Calculated properties

HSE06 predicts that TiVO$_{3}$ in No. 161 has a largest local magnetic moment (spin contribution) of 1.380 μB.